{"compound": "NV defect in diamond (charge state −1, back Si) with strain components (0, −1, −0.5) in percent", "method": "VASP (PBE)", "D value [MHz]": 2752, "E [MHz]": 114, "carbon-13 dipolar hyperfine constant b at the C1 site [MHz]": 24.0}